compound; symmetry; method; average first-shell bond length around the Se site [Å]
monoclinic ordered In₀.₅Ga₀.₅AlSe₃; Pm; DFT (PBEsol); 2.517
β-Ga₂Se₃; -; DFT-LDA; 2.411
monoclinic HfGeSiSe₆; P2; DFT (PBE); 2.393
HfZrTi2Se8; Pm; DFT (PBE); 2.682
LaAsSe3; P21/m; DFT (PBE); 2.414
TaNbSe5; Pm; DFT (PBEsol); 2.526
monoclinic Cs₆ZnSnSe₆; Cm; DFT (PBEsol); 2.532
monoclinic Mn₅Se₈; C2/m; DFT (PBEsol); 2.431
monoclinic SbSe₂; C2/c; DFT (PBEsol); 2.725
monoclinic ZrSe₂; P2₁/c; DFT (PBEsol); 2.727
monoclinic SnGe₂Se₃; Cm; r2SCAN meta-GGA; 2.910
monoclinic PbCdSe₂; Cm; DFT (PBEsol); 2.753